Computed values

Formula; Symmetry; System; Method; Remark; Result
IrNiSn4; #123; (1 0 1)-oriented surface, 7.2 Å film; DFT-HSE06; doubtful; density of states N(E) averaged over approximately E_F ± 0.2 eV 0.307 states/eV per atom
BiSSbSeTe; #8; -; rev-vdW-DF2; -; "mean Te–neighbor distance (3 nearest neighbors) 3.072 Å; mean Se–neighbor distance (3 nearest neighbors) 2.952 Å"
Au4Si; #121; (1 1 0)-oriented surface, 15.9 Å film; MS0; -; work function φ 4.6 eV
RuCo4Ag3; P1; -; DFT-HSE06; -; magnetic moment 1.1 μB per atom
TiNb2Co8Al; Fmm2; -; DFT-r2SCAN; doubtful: the average over energy may be far from the value at the Fermi level itself, and can even change the other way; density of states N(E) averaged over approximately E_F ± 0.4 eV 0.737 states/eV per atom
Cu2Rb2STe; #38; antimony on the sulfur site (SbS), 1 in 6; DFT (LDA); doubtful: it includes the strain energy of another functional's geometry; substitution energy E_sub 2.7 eV
CdS2Se4Zn5; #1; -; DD-RSH-CAM; -; "calculated maximum bandgap in the neighbourhood of the Fermi energy 2.812 eV; calculated HOMO-LUMO energy gap ΔE_HL 2.812 eV"
LiNb3O8; #63; lead on the lithium site (PbLi), 1 in 4; DFT-PBEsol; -; "cell length a 3.817 Å; length of lattice vector c 8.797 Å; mean dopant–neighbour distance over the 3 closest atoms 2.303 Å; volume change per atom -0.657 %"